formula & symmetry & functional & refractive index n (λ → ∞) & ε∞ & optical constant n at 589 nm & long-wavelength Δn & double refraction for 589 nm light & photon energy hν at the 1 per micron onset of direct absorption [eV] \\
\hline
monoclinic Mg₂Nb₂MoO₈ & C2/c & r²SCAN+U shifted to the HSE06 gap & 2.51 & 6.32 & 2.16 & 0.330 & 0.328 & 1.43 \\